| Crystal | Symmetry | Theory | Energy of formation [eV per atom] | experimental value |
|---|---|---|---|---|
| CrTiO4(SO4) | P1 | r2SCAN+U | -1.98 | - |
| Al2 C1 Ta3 | #213 | r²SCAN | -0.53 | - |
| As2 S1 Te2 | #166 | r2SCAN+rVV10 | -0.04 | - |
| Cd3 Te4 Zn1 | #215 | r2SCAN+rVV10 | -0.52 | - |
| Cu1 La1 Mg4 | #189 | revTPSS | -0.10 | - |
| Ga5 Pa1 Pd1 | #123 | r²SCAN | -0.48 | - |
| As2 O1 Sr4 | #139 | r2SCAN+rVV10 | -1.88 | - |
| rock-salt YP | Fm-3m | r2SCAN+rVV10 | -1.89 | formation enthalpy -1.6 eV/atom (NaCl type) |
| B20 FeGe | - | r²SCAN | 0.11 | - |
| Al4 C5 Ti2 | #166 | r²SCAN | -0.43 | - |
| LaZnSbO | P4/nmm | r²SCAN | -1.95 | - |
| Co1 O6 Y3 | #148 | r²SCAN | -3.18 | - |
| Ag1 Cd1 F3 | #62 | r2SCAN+rVV10 | -1.94 | - |
| Ag1 Pd3 | #65 | r²SCAN | -0.03 | - |
| Ba1 Nb2 O6 Ti2 | #123 | r²SCAN | -2.88 | - |
| Al2 O6 Se1 | #58 | HSE | -1.96 | - |